Formula  Symmetry  Theory  Remark  Magnetic moment per atom [μB per atom]
orthorhombic S3 Sn1 Sr1  Pnma  HSE06+D3  -  0.0
orthorhombic B1 H4 P1  Pmn21  r²SCAN+rVV10  -  0.0
monoclinic Ba2 Hg1 O6 Pb1  C2/m  r2SCAN  -  0.0
KAlV3O8  Cm  r²SCAN+U  the magnetic order is undecided  0.2